DFT results

transition-state theory with Eckart tunneling on PBE0-D3(BJ)//ωB97X-D3(BJ) run on the gas-phase reaction TiCl4 + Si(CH3)(OSiH3)3 → Ti(CH3)Cl3 + SiCl(OSiH3)3, second reactant: a molecular model of a methyl; surface modeled: a low-k organosilicate (remark: not checked against measurements; another of the model's groups binds in the highest saddle, which may lie too low) finished: log10 of the high-pressure-limit rate constant (cm³ molecule⁻¹ s⁻¹) at 100 °C = -39.1, log10 of the high-pressure-limit rate constant (cm³ molecule⁻¹ s⁻¹) at 200 °C = -34.3, log10 of the high-pressure-limit rate constant (cm³ molecule⁻¹ s⁻¹) at 300 °C = -31.1, log10 of the high-pressure-limit rate constant (cm³ molecule⁻¹ s⁻¹) at 400 °C = -28.9
transition-state theory with Eckart tunneling on ωB97M-V//ωB97X-D3(BJ) run on gas-phase protolysis Mo(CH2CHCH2)Cp(CO)2 + HCl → Mo(CH2CHCH2)Cl(CO)2 + CpH (remark: this method missed its lab check on rates) finished: log10 of the high-pressure-limit rate constant (cm³ molecule⁻¹ s⁻¹) at 100 °C = -31.9, log10 of the high-pressure-limit rate constant (cm³ molecule⁻¹ s⁻¹) at 200 °C = -27.9, log10 of the high-pressure-limit rate constant (cm³ molecule⁻¹ s⁻¹) at 300 °C = -25.3, log10 of the high-pressure-limit rate constant (cm³ molecule⁻¹ s⁻¹) at 400 °C = -23.5
transition-state theory with Eckart tunneling on PW6B95-D3(BJ)//ωB97X-D3(BJ) run on the gas-phase reaction Al(CH3)3 + Si(OOH)(OSiH3)3 → Al(OOSi(OSiH3)3)(CH3)2 + CH4, second reactant: a molecular model of a hydroperoxide; surface modeled: silica (remark: not checked against measurements; another of the model's groups binds in the highest saddle, which may lie too low; overstated, as the saddle lies below the reactants) finished: log10 of the high-pressure-limit rate constant (cm³ molecule⁻¹ s⁻¹) at 100 °C = -11.1, log10 of the high-pressure-limit rate constant (cm³ molecule⁻¹ s⁻¹) at 200 °C = -12.2, log10 of the high-pressure-limit rate constant (cm³ molecule⁻¹ s⁻¹) at 300 °C = -12.9, log10 of the high-pressure-limit rate constant (cm³ molecule⁻¹ s⁻¹) at 400 °C = -13.4
transition-state theory with Eckart tunneling on PW6B95-D3(BJ)//ωB97X-D3(BJ) run on ligand redistribution SiH₃N(CH₃)₂(g) + SiCl₄(g) → SiH₂ClN(CH₃)₂(g) + SiHCl₃(g) (remark: not checked against measurements) finished: log10 of the high-pressure-limit rate constant (cm³ molecule⁻¹ s⁻¹) at 100 °C = -33.3, log10 of the high-pressure-limit rate constant (cm³ molecule⁻¹ s⁻¹) at 200 °C = -29.5, log10 of the high-pressure-limit rate constant (cm³ molecule⁻¹ s⁻¹) at 300 °C = -27.0, log10 of the high-pressure-limit rate constant (cm³ molecule⁻¹ s⁻¹) at 400 °C = -25.2
transition-state theory with Eckart tunneling on PBE0-D3(BJ)//ωB97X-D3(BJ) run on gas-phase reaction Si(CH3)3(NHSi(CH3)3) + Si(NH2)(OSiH3)3 → Si(CH3)3(NHSi(OSiH3)3) + Si(CH3)3(NH2), second reactant: a molecular model of an amino group on oxide; surface modeled: silicon oxynitride (remark: not checked against measurements) finished: log10 of the high-pressure-limit rate constant (cm³ molecule⁻¹ s⁻¹) at 100 °C = -36.3, log10 of the high-pressure-limit rate constant (cm³ molecule⁻¹ s⁻¹) at 200 °C = -32.6, log10 of the high-pressure-limit rate constant (cm³ molecule⁻¹ s⁻¹) at 300 °C = -30.2, log10 of the high-pressure-limit rate constant (cm³ molecule⁻¹ s⁻¹) at 400 °C = -28.5
transition-state theory with Eckart tunneling on CCSD(T)//ωB97X-D3(BJ) run on ligand redistribution SiHCl₃(g) + SiH₂I₂(g) → SiHCl₂I(g) + SiH₂ClI(g) (remark: not checked against measurements; its basis overbinds saddles with such heavy atoms, so the barrier is probably too low) finished: log10 of the high-pressure-limit rate constant (cm³ molecule⁻¹ s⁻¹) at 100 °C = -39.2, log10 of the high-pressure-limit rate constant (cm³ molecule⁻¹ s⁻¹) at 200 °C = -34.1, log10 of the high-pressure-limit rate constant (cm³ molecule⁻¹ s⁻¹) at 300 °C = -30.7, log10 of the high-pressure-limit rate constant (cm³ molecule⁻¹ s⁻¹) at 400 °C = -28.3
transition-state theory with Eckart tunneling on PW6B95-D3(BJ)//ωB97X-D3(BJ) run on gas-phase reaction CH3CH2OH + cyclo[OSiH2OSiH2OSiH2OSiH2] → CH3CH2OSiH2OSiH2OSiH2OSiH2OH, second reactant: a molecular model of a siloxane ring of four Si; surface modeled: silica (remark: not checked against measurements) finished: log10 of the high-pressure-limit rate constant (cm³ molecule⁻¹ s⁻¹) at 100 °C = -28.1, log10 of the high-pressure-limit rate constant (cm³ molecule⁻¹ s⁻¹) at 200 °C = -25.4, log10 of the high-pressure-limit rate constant (cm³ molecule⁻¹ s⁻¹) at 300 °C = -23.6, log10 of the high-pressure-limit rate constant (cm³ molecule⁻¹ s⁻¹) at 400 °C = -22.3
transition-state theory with Eckart tunneling on PBE0-D3(BJ)//ωB97X-D3(BJ) run on gas-phase abstraction Mo(PhEt)2 + H → Mo(cyclo[C(CHCH3)CHCHCHCHCH])(PhEt) + H2, PhEt: ethylbenzene (remark: not checked against measurements) finished: log10 of the high-pressure-limit rate constant (cm³ molecule⁻¹ s⁻¹) at 100 °C = -11.8, log10 of the high-pressure-limit rate constant (cm³ molecule⁻¹ s⁻¹) at 200 °C = -11.5, log10 of the high-pressure-limit rate constant (cm³ molecule⁻¹ s⁻¹) at 300 °C = -11.2, log10 of the high-pressure-limit rate constant (cm³ molecule⁻¹ s⁻¹) at 400 °C = -11.0
transition-state theory with Eckart tunneling on r2SCAN-D4//ωB97X-D3(BJ) run on gas-phase reaction Si(CH3)3(OCH3) + C6H5OH → Si(CH3)3(OC6H5) + CH3OH, second reactant: a molecular model of a phenolic hydroxyl; surface modeled: an oxidised carbon mask, or a resist (remark: not checked against measurements) finished: log10 of the high-pressure-limit rate constant (cm³ molecule⁻¹ s⁻¹) at 100 °C = -32.0, log10 of the high-pressure-limit rate constant (cm³ molecule⁻¹ s⁻¹) at 200 °C = -28.7, log10 of the high-pressure-limit rate constant (cm³ molecule⁻¹ s⁻¹) at 300 °C = -26.5, log10 of the high-pressure-limit rate constant (cm³ molecule⁻¹ s⁻¹) at 400 °C = -25.0
transition-state theory with Eckart tunneling on PW6B95-D3(BJ)//ωB97X-D3(BJ) run on the gas-phase reaction Hf(CH3O)(MeCp)2(CH3) + Si(NH2)4 → Hf(NHSi(NH2)3)(CH3O)(MeCp)(CH3) + MeCpH, second reactant: a molecular model of an amino group; surface modeled: silicon nitride; MeCpH: 1-methylcyclopentadiene (remark: not checked against measurements; another of the model's groups binds in the highest saddle, which may lie too low) finished: log10 of the high-pressure-limit rate constant (cm³ molecule⁻¹ s⁻¹) at 100 °C = -27.8, log10 of the high-pressure-limit rate constant (cm³ molecule⁻¹ s⁻¹) at 200 °C = -25.6, log10 of the high-pressure-limit rate constant (cm³ molecule⁻¹ s⁻¹) at 300 °C = -24.0, log10 of the high-pressure-limit rate constant (cm³ molecule⁻¹ s⁻¹) at 400 °C = -22.9
transition-state theory with Eckart tunneling on ωB97M-V//ωB97X-D3(BJ) run on gas-phase protolysis Ru(C2H5)Cp(CO)2 + HI → Ru(C2H5)I(CO)2 + CpH (remark: this method missed its lab check on rates) finished: log10 of the high-pressure-limit rate constant (cm³ molecule⁻¹ s⁻¹) at 100 °C = -29.9, log10 of the high-pressure-limit rate constant (cm³ molecule⁻¹ s⁻¹) at 200 °C = -26.5, log10 of the high-pressure-limit rate constant (cm³ molecule⁻¹ s⁻¹) at 300 °C = -24.3, log10 of the high-pressure-limit rate constant (cm³ molecule⁻¹ s⁻¹) at 400 °C = -22.7
transition-state theory with Eckart tunneling on ωB97M-V//ωB97X-D3(BJ) run on gas-phase reaction WOF₄ + HI → WOF₃I + HF (remark: this method missed its lab check on rates) finished: log10 of the high-pressure-limit rate constant (cm³ molecule⁻¹ s⁻¹) at 100 °C = -22.1, log10 of the high-pressure-limit rate constant (cm³ molecule⁻¹ s⁻¹) at 200 °C = -20.2, log10 of the high-pressure-limit rate constant (cm³ molecule⁻¹ s⁻¹) at 300 °C = -18.9, log10 of the high-pressure-limit rate constant (cm³ molecule⁻¹ s⁻¹) at 400 °C = -18.0
transition-state theory with Eckart tunneling on CCSD(T)//ωB97X-D3(BJ) run on the gas-phase abstraction HfF4 + CH3 → HfF3 + CH3F (remark: not checked against measurements; strong spin-orbit coupling is left out; its basis overbinds saddles with such heavy atoms, so the barrier is probably too low) finished: log10 of the high-pressure-limit rate constant (cm³ molecule⁻¹ s⁻¹) at 100 °C = -43.3, log10 of the high-pressure-limit rate constant (cm³ molecule⁻¹ s⁻¹) at 200 °C = -36.7, log10 of the high-pressure-limit rate constant (cm³ molecule⁻¹ s⁻¹) at 300 °C = -32.4, log10 of the high-pressure-limit rate constant (cm³ molecule⁻¹ s⁻¹) at 400 °C = -29.3
transition-state theory with Eckart tunneling on PBE0-D3(BJ)//ωB97X-D3(BJ) run on ligand redistribution MoO₂Cl₂(g) + Si₂H₆(g) → MoH(O)₂Cl(g) + SiH₃SiH₂Cl(g) (remark: not checked against measurements) finished: log10 of the high-pressure-limit rate constant (cm³ molecule⁻¹ s⁻¹) at 100 °C = -28.5, log10 of the high-pressure-limit rate constant (cm³ molecule⁻¹ s⁻¹) at 200 °C = -25.5, log10 of the high-pressure-limit rate constant (cm³ molecule⁻¹ s⁻¹) at 300 °C = -23.6, log10 of the high-pressure-limit rate constant (cm³ molecule⁻¹ s⁻¹) at 400 °C = -22.1
transition-state theory with Eckart tunneling on r2SCAN-D4//ωB97X-D3(BJ) run on the gas-phase silylation SnCl4 + SiH2Cl2 → Sn(SiHCl2)Cl3 + HCl (remark: not checked against measurements) finished: log10 of the high-pressure-limit rate constant (cm³ molecule⁻¹ s⁻¹) at 100 °C = -39.6, log10 of the high-pressure-limit rate constant (cm³ molecule⁻¹ s⁻¹) at 200 °C = -34.3, log10 of the high-pressure-limit rate constant (cm³ molecule⁻¹ s⁻¹) at 300 °C = -30.7, log10 of the high-pressure-limit rate constant (cm³ molecule⁻¹ s⁻¹) at 400 °C = -28.2
transition-state theory with Eckart tunneling on PBE0-D3(BJ)//ωB97X-D3(BJ) run on gas-phase reaction HfCp2Cl2 + cyclo[OSiH2OSiH2] → Hf(OSiH2OSiH2Cl)Cp2Cl, second reactant: a molecular model of a siloxane ring of two Si; surface modeled: silica (remark: not checked against measurements; overstated, as the saddle lies below the reactants) finished: log10 of the high-pressure-limit rate constant (cm³ molecule⁻¹ s⁻¹) at 100 °C = -13.3, log10 of the high-pressure-limit rate constant (cm³ molecule⁻¹ s⁻¹) at 200 °C = -13.8, log10 of the high-pressure-limit rate constant (cm³ molecule⁻¹ s⁻¹) at 300 °C = -14.1, log10 of the high-pressure-limit rate constant (cm³ molecule⁻¹ s⁻¹) at 400 °C = -14.2
transition-state theory with Eckart tunneling on r2SCAN-D4//ωB97X-D3(BJ) run on the gas-phase abstraction SiH3N(CH3)2 + CH3 → SiH2N(CH3)2 + CH4 finished: log10 of the high-pressure-limit rate constant (cm³ molecule⁻¹ s⁻¹) at 100 °C = -14.8, log10 of the high-pressure-limit rate constant (cm³ molecule⁻¹ s⁻¹) at 200 °C = -14.3, log10 of the high-pressure-limit rate constant (cm³ molecule⁻¹ s⁻¹) at 300 °C = -14.0, log10 of the high-pressure-limit rate constant (cm³ molecule⁻¹ s⁻¹) at 400 °C = -13.7
transition-state theory with Eckart tunneling on r2SCAN-D4//ωB97X-D3(BJ) run on gas-phase reaction Mo(MeCp)(CO)2(NO) + Si(OH)4 → Mo(OSi(OH)3)(CO)2(NO) + MeCpH, second reactant: a molecular model of a silanol, in a model with no Si-H; surface modeled: silica; MeCpH: 1-methylcyclopentadiene (remark: not checked against measurements; another of the model's groups binds in the highest saddle, which may lie too low; part of the path wasn't followed, so the barrier may be higher) finished: log10 of the high-pressure-limit rate constant (cm³ molecule⁻¹ s⁻¹) at 100 °C = -28.3, log10 of the high-pressure-limit rate constant (cm³ molecule⁻¹ s⁻¹) at 200 °C = -25.8, log10 of the high-pressure-limit rate constant (cm³ molecule⁻¹ s⁻¹) at 300 °C = -24.2, log10 of the high-pressure-limit rate constant (cm³ molecule⁻¹ s⁻¹) at 400 °C = -23.0
transition-state theory with Eckart tunneling on ωB97M-V//ωB97X-D3(BJ) run on gas-phase reaction SiCl₄ + H₂O₂ → SiCl₃OOH + HCl (remark: this method missed its lab check on rates) finished: log10 of the high-pressure-limit rate constant (cm³ molecule⁻¹ s⁻¹) at 100 °C = -28.0, log10 of the high-pressure-limit rate constant (cm³ molecule⁻¹ s⁻¹) at 200 °C = -25.0, log10 of the high-pressure-limit rate constant (cm³ molecule⁻¹ s⁻¹) at 300 °C = -23.0, log10 of the high-pressure-limit rate constant (cm³ molecule⁻¹ s⁻¹) at 400 °C = -21.6
transition-state theory with Eckart tunneling on PBE0-D3(BJ)//ωB97X-D3(BJ) run on bimolecular gas-phase O-transfer step from MoO₂F₂ + CO to MoOF₂ + CO₂ (remark: the same calculation in ωB97M-V missed its lab check on rates; needs a change of spin, so may be far slower) finished: decadic logarithm of the infinite-pressure rate coefficient in cm³ s⁻¹ molecule⁻¹ for the singlet route at 100 °C = -26.9, decadic logarithm of the infinite-pressure rate coefficient in cm³ s⁻¹ molecule⁻¹ for the singlet route at 200 °C = -24.0, decadic logarithm of the infinite-pressure rate coefficient in cm³ s⁻¹ molecule⁻¹ for the singlet route at 300 °C = -22.1, decadic logarithm of the infinite-pressure rate coefficient in cm³ s⁻¹ molecule⁻¹ for the singlet route at 400 °C = -20.8
transition-state theory with Eckart tunneling on PBE0-D3(BJ)//ωB97X-D3(BJ) (ωB97X-V for some structures) run on the gas-phase ligand exchange RuCl4 + SiH3N(CH3)2 → Ru(N(CH3)2)Cl3 + SiH3Cl (remark: not checked against measurements; a ground state's spin is unsure; overstated, as the saddle lies below the reactants) finished: log10 of the high-pressure-limit rate constant (cm³ molecule⁻¹ s⁻¹) at 100 °C = -11.5, log10 of the high-pressure-limit rate constant (cm³ molecule⁻¹ s⁻¹) at 200 °C = -12.4, log10 of the high-pressure-limit rate constant (cm³ molecule⁻¹ s⁻¹) at 300 °C = -12.9, log10 of the high-pressure-limit rate constant (cm³ molecule⁻¹ s⁻¹) at 400 °C = -13.3
transition-state theory with Eckart tunneling on ωB97M-V//ωB97X-D3(BJ) run on ligand redistribution Si(CH₃)₄(g) + BH₃(g) → SiH(CH₃)₃(g) + BH₂CH₃(g) (remark: not checked against measurements) finished: log10 of the high-pressure-limit rate constant (cm³ molecule⁻¹ s⁻¹) at 100 °C = -20.9, log10 of the high-pressure-limit rate constant (cm³ molecule⁻¹ s⁻¹) at 200 °C = -19.3, log10 of the high-pressure-limit rate constant (cm³ molecule⁻¹ s⁻¹) at 300 °C = -18.3, log10 of the high-pressure-limit rate constant (cm³ molecule⁻¹ s⁻¹) at 400 °C = -17.5
transition-state theory with Eckart tunneling on PBE0-D3(BJ)//ωB97X-D3(BJ) run on homogeneous gas reaction MoO₂I₂ + SiH₂Cl₂ → MoO(SiH₂ClO)ClI₂ (addition route) (remark: not checked against measurements; may be far slower at low pressure) finished: log10 of the high-pressure-limit rate constant (cm³ molecule⁻¹ s⁻¹) at 100 °C = -24.7, log10 of the high-pressure-limit rate constant (cm³ molecule⁻¹ s⁻¹) at 200 °C = -22.8, log10 of the high-pressure-limit rate constant (cm³ molecule⁻¹ s⁻¹) at 300 °C = -21.5, log10 of the high-pressure-limit rate constant (cm³ molecule⁻¹ s⁻¹) at 400 °C = -20.5
transition-state theory with Eckart tunneling on PW6B95-D3(BJ)//ωB97X-D3(BJ) run on gas-phase reaction Mo(MeCp)(CO)2(NO) + Si(NH2)4 → Mo(NH2)(CO)2(NO) + Si(NH2)3(cyclo[C(CH3)CHCHCHCH]), second reactant: a molecular model of an amino group; surface modeled: silicon nitride (remark: not checked against measurements; in ωB97M-V at 300 °C it's limited by the products' separation, so only an upper bound; another of the model's groups binds in the highest saddle, which may lie too low) finished: log10 of the high-pressure-limit rate constant (cm³ molecule⁻¹ s⁻¹) at 100 °C = -45.7, log10 of the high-pressure-limit rate constant (cm³ molecule⁻¹ s⁻¹) at 200 °C = -37.5, log10 of the high-pressure-limit rate constant (cm³ molecule⁻¹ s⁻¹) at 300 °C = -32.3, log10 of the high-pressure-limit rate constant (cm³ molecule⁻¹ s⁻¹) at 400 °C = -29.6
transition-state theory with Eckart tunneling on r2SCAN-D4//ωB97X-D3(BJ) (ωB97X-V for some structures) run on gas-phase reaction MoCl5 + Si(NH2)4 → Mo(NHSi(NH2)3)Cl4 + HCl, second reactant: a molecular model of an amino group; surface modeled: silicon nitride (remark: not checked against measurements; another of the model's groups binds in the highest saddle, which may lie too low; overstated, as the saddle lies below the reactants) finished: log10 of the high-pressure-limit rate constant (cm³ molecule⁻¹ s⁻¹) at 100 °C = -13.3, log10 of the high-pressure-limit rate constant (cm³ molecule⁻¹ s⁻¹) at 200 °C = -13.9, log10 of the high-pressure-limit rate constant (cm³ molecule⁻¹ s⁻¹) at 300 °C = -14.3, log10 of the high-pressure-limit rate constant (cm³ molecule⁻¹ s⁻¹) at 400 °C = -14.6
transition-state theory with Eckart tunneling on ωB97M-V//ωB97X-D3(BJ) run on gas-phase reaction CH3CH2OH + Si(CH3)(OSiH3)3 → CH4 + Si(OSiH3)3(OCH2CH3), second reactant: a molecular model of a methyl; surface modeled: a low-k organosilicate (remark: not checked against measurements) finished: log10 of the high-pressure-limit rate constant (cm³ molecule⁻¹ s⁻¹) at 100 °C = -38.6, log10 of the high-pressure-limit rate constant (cm³ molecule⁻¹ s⁻¹) at 200 °C = -33.9, log10 of the high-pressure-limit rate constant (cm³ molecule⁻¹ s⁻¹) at 300 °C = -30.7, log10 of the high-pressure-limit rate constant (cm³ molecule⁻¹ s⁻¹) at 400 °C = -28.5
transition-state theory with Eckart tunneling on PW6B95-D3(BJ)//ωB97X-D3(BJ) run on the gas-phase reaction Hf(CH3O)3Cp + B(OH)(OSiH3)2 → Hf(OB(OSiH3)2)(CH3O)2Cp + CH3OH, second reactant: a molecular model of boron's hydroxyl; surface modeled: silica (remark: not checked against measurements; overstated, as the saddle lies below the reactants) finished: log10 of the high-pressure-limit rate constant (cm³ molecule⁻¹ s⁻¹) at 100 °C = -16.1, log10 of the high-pressure-limit rate constant (cm³ molecule⁻¹ s⁻¹) at 200 °C = -16.4, log10 of the high-pressure-limit rate constant (cm³ molecule⁻¹ s⁻¹) at 300 °C = -16.6, log10 of the high-pressure-limit rate constant (cm³ molecule⁻¹ s⁻¹) at 400 °C = -16.6
transition-state theory with Eckart tunneling on PBE0-D3(BJ)//ωB97X-D3(BJ) (ωB97X-V for some structures) run on gas-phase reaction Ru(cymene) + Si(OH)4 → RuH(OSi(OH)3)(cymene), second reactant: a molecular model of a silanol, in a model with no Si-H; surface modeled: silica; cymene: p-cymene (remark: not checked against measurements; another of the model's groups binds in the highest saddle, which may lie too low; needs a change of spin, so may be far slower; overstated, as the saddle lies below the reactants) finished: decadic logarithm of the infinite-pressure rate coefficient in cm³ s⁻¹ molecule⁻¹ for the singlet route at 100 °C = -13.2, decadic logarithm of the infinite-pressure rate coefficient in cm³ s⁻¹ molecule⁻¹ for the singlet route at 200 °C = -14.0, decadic logarithm of the infinite-pressure rate coefficient in cm³ s⁻¹ molecule⁻¹ for the singlet route at 300 °C = -14.6, decadic logarithm of the infinite-pressure rate coefficient in cm³ s⁻¹ molecule⁻¹ for the singlet route at 400 °C = -14.9
transition-state theory with Eckart tunneling on PW6B95-D3(BJ)//ωB97X-D3(BJ) run on gas-phase ligand exchange Ir(CH2CHCHCH2)Cp + AlH3 → IrH(CH2CHCHCH2) + AlH2Cp (remark: not checked against measurements; in ωB97M-V at 300 °C it's limited by the products' separation, so only an upper bound; one step's saddle wasn't found in DFT) finished: log10 of the high-pressure-limit rate constant (cm³ molecule⁻¹ s⁻¹) at 100 °C = -28.4, log10 of the high-pressure-limit rate constant (cm³ molecule⁻¹ s⁻¹) at 200 °C = -23.8, log10 of the high-pressure-limit rate constant (cm³ molecule⁻¹ s⁻¹) at 300 °C = -20.8, log10 of the high-pressure-limit rate constant (cm³ molecule⁻¹ s⁻¹) at 400 °C = -18.6
transition-state theory with Eckart tunneling on CCSD(T)//ωB97X-D3(BJ) run on ligand redistribution BBr₃(g) + Al(CH₃)₃(g) → BBr₂CH₃(g) + Al(CH₃)₂Br(g) (remark: not checked against measurements; overstated, as the saddle lies below the reactants; its basis overbinds saddles with such heavy atoms, so the barrier is probably too low) finished: log10 of the high-pressure-limit rate constant (cm³ molecule⁻¹ s⁻¹) at 100 °C = -15.9, log10 of the high-pressure-limit rate constant (cm³ molecule⁻¹ s⁻¹) at 200 °C = -15.6, log10 of the high-pressure-limit rate constant (cm³ molecule⁻¹ s⁻¹) at 300 °C = -15.4, log10 of the high-pressure-limit rate constant (cm³ molecule⁻¹ s⁻¹) at 400 °C = -15.2
transition-state theory with Eckart tunneling on ωB97M-V//ωB97X-D3(BJ) run on gas-phase reaction TiI₄ + HCl → TiClI₃ + HI (remark: this method missed its lab check on rates) finished: log10 of the high-pressure-limit rate constant (cm³ molecule⁻¹ s⁻¹) at 100 °C = -20.8, log10 of the high-pressure-limit rate constant (cm³ molecule⁻¹ s⁻¹) at 200 °C = -18.9, log10 of the high-pressure-limit rate constant (cm³ molecule⁻¹ s⁻¹) at 300 °C = -17.6, log10 of the high-pressure-limit rate constant (cm³ molecule⁻¹ s⁻¹) at 400 °C = -16.7
transition-state theory with Eckart tunneling on r2SCAN-D4//ωB97X-D3(BJ) run on ligand redistribution Co(CH₂CHCH₂)(CO)₃(g) + Zn(C₂H₅)₂(g) → Co(C₂H₅)(CO)₃(g) + Zn(CH₂CHCH₂)(C₂H₅)(g) (remark: not checked against measurements) finished: log10 of the high-pressure-limit rate constant (cm³ molecule⁻¹ s⁻¹) at 100 °C = -23.6, log10 of the high-pressure-limit rate constant (cm³ molecule⁻¹ s⁻¹) at 200 °C = -22.0, log10 of the high-pressure-limit rate constant (cm³ molecule⁻¹ s⁻¹) at 300 °C = -21.0, log10 of the high-pressure-limit rate constant (cm³ molecule⁻¹ s⁻¹) at 400 °C = -20.2